MgAlBr6 (Fm-3m, #225) by MACE-MPA-0 (machine-learned potential) => E_f -1.02 eV/atom
MoCo2Ni (P4/mmm) by RPA@PBEsol (remark: doubtful: it includes the strain energy of another functional's geometry) => E_f 0.11 eV/atom